DFT results

According to vdW-DF, K4LiAg3Se4 (space group I-42m) has an E_form of -1.0 eV atom⁻¹.

At the HSE06 level, In4GaTe5 (space group Immm) (remark: doubtful: it includes the strain energy of another functional's geometry) shows an E_form of -0.3 eV atom⁻¹.

At the HSE06 level, BaAgBiS3 (space group P21/m) shows an E_form of -1.0 eV atom⁻¹.

At the SCAN+rVV10 level, ordered SnS0.5Se1.5 (space group P-1) (remark: doubtful: it includes the strain energy of another functional's geometry) shows an E_form of -0.4 eV atom⁻¹.

At the HSE06 level, BaY2S3 (space group P-3m1) (remark: doubtful: it includes the strain energy of another functional's geometry) shows an E_form of -2.2 eV atom⁻¹.

According to OFR2, Cu4Cd2TiSnSe4Te4 (space group Amm2) (remark: doubtful: it includes the strain energy of another functional's geometry) has an E_form of -0.4 eV atom⁻¹.

According to HSE06, CrIr5 (space group Amm2) (remark: doubtful: it includes the strain energy of another functional's geometry) has an E_form of 0.1 eV atom⁻¹.

According to PBEsol, TiRu3P2 (space group Pmc21) has an E_form of -0.8 eV atom⁻¹.

At the r2SCAN level, dinickel boride (Ni2B) (space group Fm-3m) shows an E_form of -0.3 eV atom⁻¹. In the lab, Ni2B (tetragonal, I4/mcm) shows a formation enthalpy of -63.8 kJ/mol (298 K).

At the LDA level, Pd5Pt7Al4 (space group Amm2) (remark: doubtful: it includes the strain energy of another functional's geometry) shows an E_form of -0.7 eV atom⁻¹.

At the MACE-MPA-0 (machine-learned potential) level, Y6NiSi2 (space group P-62m) shows an E_form of -0.4 eV atom⁻¹.

At the r2SCAN level, HfCoPt2 (space group I4/mmm) (remark: doubtful: it includes the strain energy of another functional's geometry) shows an E_form of -0.9 eV atom⁻¹.

According to MACE-MPA-0 (machine-learned potential), Ca3InO (space group Pm-3m) has an E_form of -1.5 eV atom⁻¹.

At the MACE-MPA-0 (machine-learned potential) level, Ni2Cu3Al2In3 (space group Cm) shows an E_form of -0.2 eV atom⁻¹.

According to rev-vdW-DF2, Ga6Te4SeS (space group Cm) (remark: doubtful: it includes the strain energy of another functional's geometry) has an E_form of -0.4 eV atom⁻¹.

According to LDA, KCuTe (space group P-6m2) (remark: doubtful: it includes the strain energy of another functional's geometry) has an E_form of -0.6 eV atom⁻¹.

According to optPBE-vdW, CsK2Cl3 (space group Immm) (remark: doubtful: it includes the strain energy of another functional's geometry) has an E_form of -2.2 eV atom⁻¹.

According to PBEsol, Co5Cu2 (space group Immm) has an E_form of 0.1 eV atom⁻¹.

According to r2SCAN, ordered Cd0.2Zn0.8Te (space group I-4) has an E_form of -0.6 eV atom⁻¹.

At the r2SCAN+D3(BJ) level, Nb2BAs (space group P63/mmc) shows an E_form of -0.8 eV atom⁻¹.

According to SCAN+rVV10, an atomically thin sheet of Mo2VS3Se3 (space group Cm) (1L) (remark: doubtful: it includes the strain energy of another functional's geometry) has an E_form of -0.8 eV atom⁻¹.

At the PBEsol level, Ti5Ge (space group Cmmm) shows an E_form of -0.3 eV atom⁻¹.

At the HSE06 level, Ta2WSi2 (space group P4/mbm) (remark: doubtful: it includes the strain energy of another functional's geometry) shows an E_form of -0.5 eV atom⁻¹.

According to HSE06, K2AgAuS2 (space group C2/m) has an E_form of -0.8 eV atom⁻¹.